First-principles data

We ran ωB97M-V//PBE0-D3(BJ) on gaseous MoF3(OH)2 and found that its ground-spin-state multiplicity is 2.

When gaseous AlMe(nPr)⁻ (anion of: methyl(propyl)aluminium) is calculated with ωB97M-V//ωB97X-D3(BJ), the spin degeneracy of the electronic ground state is 1.

We ran ωB97M-V//ωB97X-D3(BJ) on gaseous Ir(NMe2)3⁻ (anion of: tris(dimethylamido)iridium) and found that its spin degeneracy of the electronic ground state is 2.

When gaseous MoCl4(NH2) is calculated with ωB97M-V//PBE0-D3(BJ), the ground-spin-state multiplicity is 2.

We ran ωB97M-V//ωB97X-D3(BJ) on gaseous IrHCl2⁻ (anion of: dichlorohydridoiridium) and found that its spin degeneracy of the electronic ground state is 2.

We ran ωB97M-V//PBE0-D3(BJ) on gaseous HfI (remark: spin-orbit coupling is treated only roughly) and found that its ground-spin-state multiplicity is 2.

We ran ωB97M-V//PBE0-D3(BJ) on gaseous MnCl(CO)5 and found that its ground-spin-state multiplicity is 1.

When gaseous OH⁺ (cation of: hydroxyl radical) is calculated with ωB97M-V//ωB97X-D3(BJ), the spin degeneracy of the electronic ground state is 3.

We ran ωB97M-V//ωB97X-D3(BJ) on gaseous FeH2(CO)4⁺ (rearranged, cation of: tetracarbonyldihydridoiron) (remark: a ground state's spin is unsure) and found that its spin degeneracy of the electronic ground state is 4.

We ran ωB97M-V//ωB97X-D3(BJ) on gaseous MoClBr3 (name: tribromochloromolybdenum) and found that its spin degeneracy of the electronic ground state is 3.

When gaseous Mn(OAc)⁻ (anion of: (acetato)manganese) is calculated with ωB97M-V//ωB97X-D3(BJ), the spin degeneracy of the electronic ground state is 6.

When gaseous Pt(acac)⁺ (cation of: (acetylacetonato)platinum) is calculated with ωB97M-V//ωB97X-D3(BJ), the spin degeneracy of the electronic ground state is 1.

We ran ωB97M-V//ωB97X-D3(BJ) on gaseous Ti(NEt2) (name: (diethylamido)titanium) (remark: a ground state's spin is unsure) and found that its spin degeneracy of the electronic ground state is 4.

We ran ωB97M-V//ωB97X-D3(BJ) on gaseous SiPh(OMe)2⁻ (anion of: dimethoxo(phenyl)silicon) and found that its spin degeneracy of the electronic ground state is 1.

We ran ωB97M-V//ωB97X-D3(BJ) on gaseous Ir(hfac)(CO)2⁺ (cation of: dicarbonyl(hexafluoroacetylacetonato)iridium) and found that its spin degeneracy of the electronic ground state is 2.

We ran ωB97M-V//ωB97X-D3(BJ) on gaseous RuFCl (name: chlorofluororuthenium) and found that its spin degeneracy of the electronic ground state is 5.

When gaseous As(vinyl)⁺ (cation of: vinylarsenic) is calculated with ωB97M-V//ωB97X-D3(BJ), the spin degeneracy of the electronic ground state is 2.

When gaseous Mo(CO)(NH3)⁻ (anion of: ammine(carbonyl)molybdenum) is calculated with ωB97M-V//ωB97X-D3(BJ) (remark: spin-contaminated), the spin degeneracy of the electronic ground state is 4.

We ran ωB97M-V//ωB97X-D3(BJ) on gaseous IrI(CO) (name: carbonyliodoiridium) (remark: a ground state's spin is unsure) and found that its spin degeneracy of the electronic ground state is 3.

When gaseous Pt(CH2)(CH3)(CO)2 is calculated with ωB97M-V//ωB97X-D3(BJ), the ground-state spin degeneracy 2S+1 is 2.

When gaseous MoOCl(NEt2)⁺ (cation of: chloro(diethylamido)oxomolybdenum) is calculated with ωB97M-V//ωB97X-D3(BJ), the spin degeneracy of the electronic ground state is 2.

We ran ωB97M-V//ωB97X-D3(BJ) on gaseous MoCp2Me⁻ (anion of: bis(cyclopentadienyl)(methyl)molybdenum) and found that its spin degeneracy of the electronic ground state is 1.

When gaseous RuH2(CO)3⁺ (rearranged, cation of: tricarbonyldihydridoruthenium) is calculated with ωB97M-V//ωB97X-D3(BJ), the spin degeneracy of the electronic ground state is 2.

We ran ωB97M-V//ωB97X-D3(BJ) on gaseous Co(allyl)(CO)⁻ (anion of: (allyl)(carbonyl)cobalt) and found that its spin degeneracy of the electronic ground state is 2.